First-principles data

[PBE+D3(BJ)] zirconium platinum selenide ZrPtSe₄ (P3̄m1), +1.6% biaxial strain parallel to (0001): volume per atom = 22.7 Å³ per atom